DFT results

Crystal & Space group & Case & Theory & Remark & Result \\
\hline
LaRuMnSi2 & I-4m2 & - & GGA-PBEsol & - & D(E) averaged from about 0.2 eV below to about 0.2 eV above E$_F$ 0.493 states/eV per atom; spin polarisation near the Fermi level -4.33 %; Voigt–Reuss–Hill shear modulus 74.20 GPa; modulus of elasticity (Hill average) 187.8 GPa; stiffness matrix element C11 225.6 GPa; stiffness matrix element C12 100.6 GPa \\
VIrRhCo & Pmmm & - & AM05 & - & D(E) averaged from about 0.2 eV below to about 0.2 eV above E$_F$ 0.620 states/eV per atom; Fermi velocity averaged over the Fermi surface 4.105 10⁵ m/s \\
ReMoPSb$_3$ & Cm & - & HSE06 hybrid DFT & - & D(E) averaged from about 0.2 eV below to about 0.2 eV above E$_F$ 0.367 states/eV per atom \\
Nb$_5$VRhNi & Pmm2 & - & HISS & - & D(E) averaged from about 0.2 eV below to about 0.2 eV above E$_F$ 0.538 states/eV per atom \\
PbSi$_8$C & R3m & - & GGA-PBEsol & doubtful & D(E) averaged from about 0.2 eV below to about 0.2 eV above E$_F$ 0.230 states/eV per atom \\
Co$_2$Al$_3$ & P$\bar{3}$m1 & biaxially strained by +2% in the (11$\bar{2}$0) plane & LDA (VWN) & - & D(E) averaged from about 0.2 eV below to about 0.2 eV above E$_F$ 0.808 states/eV per atom \\
Ni$_2$GeSi & Pmc2$_1$ & -0.8% axial strain in the [100] direction & optB88-vdW & doubtful: the k-mesh, or the interpolation on it, may be too coarse & D(E) averaged from about 0.2 eV below to about 0.2 eV above E$_F$ 0.301 states/eV per atom \\
ScTiZr$_6$ & P$\bar{6}$m2 & - & SCAN+rVV10 & - & D(E) averaged from about 0.2 eV below to about 0.2 eV above E$_F$ 0.739 states/eV per atom \\
IrCu4Ag & P3m1 & - & HSE06 hybrid DFT & - & D(E) averaged from about 0.2 eV below to about 0.2 eV above E$_F$ 0.372 states/eV per atom \\
Y2NiZn & P21/m & - & OFR2 & - & D(E) averaged from about 0.2 eV below to about 0.2 eV above E$_F$ 0.874 states/eV per atom \\
RhCo7 & P-6m2 & +2.4% biaxial strain in the (11-20) plane & GGA-PBEsol & - & D(E) averaged from about 0.2 eV below to about 0.2 eV above E$_F$ 0.955 states/eV per atom; spin polarisation near the Fermi level -52.94 %; largest local spin magnetic moment μ$_{spin}$ 1.778 μ_B; elastic strain energy 16.91 meV/atom; average in-plane normal stress (+ tensile, − compressive) 10.14 GPa \\
WNb$_2$S$_6$ & P$\bar{6}$m2 & - & GFN1-xTB (tight binding) & doubtful: it relaxed to a cell whose proportions differ from the given one's by over 8% & D(E) averaged from about 0.2 eV below to about 0.2 eV above E$_F$ 0.562 states/eV per atom \\
TaCoGe$_2$ & P4/nmm & fixed HfCoGe$_2$ cell & vdW-DF2 & - & D(E) averaged from about 0.2 eV below to about 0.2 eV above E$_F$ 0.730 states/eV per atom \\
anti-rutile dititanium nitride & - & -3% axial strain in the [001] direction & AM05 & - & D(E) averaged from about 0.2 eV below to about 0.2 eV above E$_F$ 0.471 states/eV per atom; elastic strain energy 15.22 meV/atom; σ (uniaxial, tension positive) -13.55 GPa \\
Zr$_2$W$_2$N$_3$ & C2/m & +0.8% axial strain in the [100] direction & HSE06 hybrid DFT & - & D(E) averaged from about 0.2 eV below to about 0.2 eV above E$_F$ 0.192 states/eV per atom; elastic strain energy 0.778 meV/atom; σ (uniaxial, tension positive) 2.618 GPa \\
RuIr$_3$ & Pm$\bar{3}$m & fixed FeIr$_3$ cell & r2SCAN meta-GGA & - & D(E) averaged from about 0.2 eV below to about 0.2 eV above E$_F$ 0.895 states/eV per atom; Voigt–Reuss–Hill shear modulus 258.2 GPa; modulus of elasticity (Hill average) 636.7 GPa; stiffness matrix element C11 668.3 GPa; stiffness matrix element C12 261.4 GPa; stiffness matrix element C44 302.9 GPa \\